Within r2SCAN meta-GGA, C_i near the SiO2/4H-SiC interface, polar (0001) and (000-1) faces (2.2 Å into the amorphous SiO2 from interface 2, the C face, (000-1), of 4H-SiC against SiO2, bonded to 2 O + 1 Si at charge +2, bonded to 1 O + 2 Si at charge -2) (remark: one site in one model; includes a wider rearrangement of the stack; the same calculation in HSE06 missed its lab check) is found to have an ε(+2/0) − E_VBM, 4H-SiC of 0.26 eV and an ε(0/-1) − E_VBM, 4H-SiC of 2.56 eV.